{"compound": "C4H12Br6O4Ta2", "space_group": "P-1", "method": "HSE06+D3", "theoretical min. direct gap [eV]": 3.626}
{"compound": "CdGeTeO6", "space_group": "P312, no. 149", "method": "DFT-r2SCAN", "bulk modulus K [GPa]": 139}